Calculated properties

PBEsol predicts that C5Ta3Zr2 [R-3m] ((0001) biaxial strain, ε_∥ = -3.6%, ε_⊥ = 0) has a mean distance to the nearest neighbour of 2.197 Å, a shortest distance from Ta to its first shell of neighbours of 2.173 Å and a longest distance from Ta to its first shell of neighbours of 2.189 Å.
PBEsol gives Ag3In3Sn2 [Pmm2] a density of states within about 0.2 eV of the Fermi level of 0.361 states/eV per atom.
PBE gives Al2AsInSb2 [Cm] an energy of formation of -0.22 eV per atom.
LDA gives YPb3 [Pm-3m] a density of states within about 0.2 eV of the Fermi level of 0.526 states/eV per atom, a shear modulus (Hill average) of 14.11 GPa, a Young's modulus (Hill average) of 39.35 GPa, an elastic constant C11 of 69.79 GPa, an elastic constant C12 of 58.00 GPa and an elastic constant C44 of 24.97 GPa.